Simulation summary

Ca$_{6}$ZrO$_{8}$ (space group Fm-3m, No. 225) by r2SCAN meta-GGA => lattice thermal conductivity along the most conductive direction at 300 K (BTE, r2SCAN) 7.47 W m-1 K-1, r2SCAN lattice thermal conductivity to linear CTE ratio κ$_{L}$/α at 300 K 0.66 MW/m
MnGaN$_{2}$ (space group Pna2$_{1}$, No. 33) by r2SCAN meta-GGA => largest site-resolved magnetic moment 3.15 μ_B, spontaneous magnetization 0.00 T, energy of the lowest non-ferromagnetic order relative to the ferromagnetic state -27 meV per magnetic atom
PbSe3 (space group P21/m) by HSE06, with r2SCAN's spin-orbit correction => calculated photodiode band gap 0.42 eV
TiTaO$_{4}$ (space group Cmm2, No. 35) by DFT (PBEsol) => shear elastic modulus 96 GPa, Young's modulus of elasticity 252 GPa
MnBe$_{2}$ (space group Fd-3m, No. 227) by r2SCAN meta-GGA => density 4.30 g/cm³, decomposition energy ΔE$_{d}$ (compound minus competing phases) -119 meV/atom, cohesive energy 3.85 eV/atom, D(E$_{F}$) 0.19 per eV per atom [measured: MnBe2 (P63/mmc): density 4.494 g/cm³ (X-ray density)]
PtSi$_{2}$ (space group Fm-3m, No. 225) by r2SCAN meta-GGA => magnetization M 0.0 μB/atom
TiFeCo$_{4}$Ge$_{2}$ (space group I4$_{1}$/amd, No. 141) by r2SCAN meta-GGA => atomic volume 12 A^3/atom
AlN (space group F-43m) by DD-RSH-CAM => calculated DD-RSH-CAM E$_{g}$(min. direct) − E$_{g}$(fundamental) 0.85 eV
(010)-oriented CoPtP$_{4}$ surface (space group P2$_{1}$/c, No. 14), without spin polarization by r2SCAN meta-GGA => E$_{surf}$ 1.2 J/m²
ZnCoS$_{2}$ (space group R3m, No. 160) by r2SCAN+rVV10 => atomic volume 19 A^3/atom
Sr2LuTaS6 (space group P21/c) by HSE06 hybrid DFT => calculated minimum direct band gap 1.37 eV, density 5.24 g/cm³, decomposition energy ΔE$_{d}$ (compound minus competing phases) 44 meV/atom
MgAl$_{4}$SiP$_{6}$ (space group I2$_{1}$2$_{1}$2$_{1}$, No. 24) by r2SCAN meta-GGA => magnetization M 0.0 μB/atom
In3GaS4 (space group R3m) by DD-r2SCANH with spin-orbit coupling => excess of the smallest direct bandgap over the fundamental bandgap at the DD-r2SCANH level 0.00 eV
CdBe$_{2}$Te$_{3}$ (space group Cc, No. 9) by r2SCAN+rVV10 => magnetization M 0.0 μB/atom
RhTa$_{13}$O$_{34}$ (space group P1, No. 1) by r2SCAN+rVV10 => shear elastic modulus 86 GPa, Young's modulus of elasticity 220 GPa
TiFeIrAl (space group F-43m, No. 216), temperature: 300, carriers: electrons, doping: 19 by r2SCAN's bands with HSE06's correction to the gap (with spin-orbit coupling) => calculated electronic band gap E$_{g}$ with SOC included 1.59 eV